Computed values

* (101) surface of α-cristobalite SiO2 with a single-silanol density of 4.9 nm⁻², O atom (in a molecule with no bond to the surface; bonded to C and Pd; one of 4 alike) of intact adsorbed Pd(acac)2, coverage 0.61 per nm²: HSE06 ΔSCF on r2SCAN+rVV10 geometries (remark: not checked against measurements) core-level O 1s binding-energy shift (relative to O bonded to C and Pd in gaseous Pd(acac)2) 0.76 eV
* amorphous In-Ga-Zn oxide (In:Ga:Zn = 2:1:2), O atom (of a hydroxyl; neighbours Zn at 1.99 Å (which has 4 O), Ga at 2.05 Å (6 O), Zn at 2.08 Å (5 O); H at 0.969 Å; 0.97 Å from the defect) at interstitial H (charge +1; as a hydroxyl; nearest metals Zn at 2.3 Å, Ga at 2.5 Å, Zn at 2.5 Å, In at 2.7 Å and Ga at 2.9 Å): r2SCAN ΔSCF (remark: a learned potential made the glass; without the cell's charged background, about 0.2 eV higher per unit of positive charge) core-level O 1s binding-energy shift (relative to its element's mean in the defect-free film) 1.37 eV